DFT results

Crystal	Space group	Functional	Mean electron mass [electron masses]
BaPtNpO6	P312	DFT-r2SCAN	8.50
K2CaP4O12	I-4	DFT-r2SCAN	0.55